Computed values

Crystal & Space group & Case & Method & EA [eV] \\
\hline
Ba7B4S13 & C2/c & (110)-oriented surface, terminated by a half-occupied layer of Ba2S2 over S, from the bulk band edges & r2SCAN+rVV10 & 3.0 \\